Calculated properties

Ir3O11Th3 in Pn-3; r2SCAN; bulk modulus B0 218 GPa
K28H26O in Cm; r2SCAN+rVV10; bulk modulus B0 15 GPa